compound  space group  case  theory  result
In6Se5S  Cm  2D sheet, 1 layer  LDA  electron affinity 4.53 eV
MoSiC2  P63mc  neutral C self-interstitial (C_i), 32-atom cell, from the pure elements  GGA-PBEsol  formation energy 2.31 eV